Computed values

When sodium chromite (space group C2/m) is calculated with PBEsol, the mean distance from the Na site to its 2 nearest neighbours is 2.334 Å. When ordered W0.8Mo0.2N (space group P-6m2) ((0001) in-plane biaxial strain of +1%) is calculated with PBEsol, the lattice constant a is 2.874 Å, the lattice constant c is 14.26 Å, the density is 14.68 g/cm³, the mean distance to the nearest neighbour is 2.177 Å, the shortest distance from N to its first shell of neighbours is 2.152 Å and the longest distance from N to its first shell of neighbours is 2.215 Å. When AgLi2 (space group R3m) is calculated with PBE, the calculated band gap is 0.00 eV. We ran PET-OMat-S (machine-learned potential) on Ti3TaN4 (space group P-3m1) and found that its volume is 10.2 Å³/atom.